{"compound": "Al2CuAuSe4", "space_group": "I-4", "method": "r2SCAN meta-GGA", "lowest zone-centre optic mode frequency (negative when imaginary) [1/cm]": 16.90}
{"compound": "Zn2ZrSb", "space_group": "I-4m2", "method": "HSE06 hybrid DFT", "density of states within about 0.2 eV of the Fermi energy [states/eV per atom]": 0.293, "average band velocity magnitude at EF [10⁵ m/s]": 6.187}
{"compound": "LuAlTa2O8", "space_group": "Imm2", "method": "r2SCAN meta-GGA", "V/N [A^3/atom]": 11.5}
{"compound": "Cu2NiCoRu2Ti6", "space_group": "I4mm", "method": "r2SCAN meta-GGA", "density of states within about 0.4 eV of the Fermi energy [states/eV per atom]": 0.888, "maximum zone-centre phonon frequency ω_max of the modelled cell [1/cm]": 307.0}
{"compound": "GaIn2Zr", "space_group": "I4/mmm", "system": "external pressure of 1 GPa", "method": "HSE06 hybrid DFT", "calculated band gap [eV]": 0.00}
{"compound": "Lu3GeS2", "space_group": "P-3m1", "system": "same cell size and shape as Sc3GeS2", "method": "r2SCAN meta-GGA", "density of states within about 0.2 eV of the Fermi energy [states/eV per atom]": 0.285, "free-carrier plasma energy averaged over all directions [eV]": 4.262, "in-plane Drude plasma frequency [eV]": 4.493, "intraband plasma frequency ωp (E ∥ c) [eV]": 3.758, "bulk resistivity × MFP, directional mean [10⁻¹⁶ Ω m²]": 19.24, "basal-plane ρλ [10⁻¹⁶ Ω m²]": 17.29}
{"compound": "SrIn2O4", "space_group": "Pnma", "method": "r2SCAN meta-GGA", "remark": "without LO-TO splitting", "top zone-centre optical mode [1/cm]": 604}
{"compound": "Co3Rh3MoTi", "space_group": "P-4m2", "method": "DFT (PBEsol)", "elastic stiffness c33 [GPa]": 409.7, "elastic stiffness c44 [GPa]": 180.1, "Poisson's ratio (Voigt–Reuss–Hill average)": 0.266, "polycrystalline longitudinal sound velocity [km/s]": 6.684, "polycrystalline transverse sound velocity [km/s]": 3.772, "Debye temperature from elastic constants [K]": 538.5}
{"compound": "GaIn5Se6", "space_group": "Cm", "method": "r2SCAN+D3(BJ)", "average distance from Ga to its 4 nearest neighbors [Å]": 2.519, "average distance from In to its 4 nearest neighbors [Å]": 2.674}
{"compound": "TeSeO6", "space_group": "R-3", "method": "PET-OMAD-S+D3(BJ) (machine-learned potential)", "V/N [A^3/atom]": 10.6}
{"compound": "TiAu5", "space_group": "P-62m", "method": "HSE06 hybrid DFT", "calculated band gap [eV]": 0.00}
{"compound": "Hg3PI3", "space_group": "Pm", "method": "HSE06 hybrid DFT", "V/N [A^3/atom]": 37.2}
{"compound": "ordered BaMg0.5Cd0.5Pt2In", "space_group": "C222", "method": "HISS+SOC", "V/N [A^3/atom]": 23.6}
{"compound": "MgYZn2Pb", "space_group": "I-4m2", "method": "HSE06 hybrid DFT", "calculated band gap [eV]": 0.00}
{"compound": "RhSrF6", "space_group": "R-3", "system": "same cell size and shape as CaRhF6", "method": "SevenNet-l3i5 (machine-learned potential)", "remark": "without LO-TO splitting", "top zone-centre optical mode [1/cm]": 568}
{"compound": "ordered SrNiRuSi1.5Ge0.5", "space_group": "C2", "system": "under biaxial strain of -1.5% in the (001) plane", "method": "PET-OMat-S (machine-learned potential)", "lowest zone-centre optic mode frequency (negative when imaginary) [1/cm]": 108.7}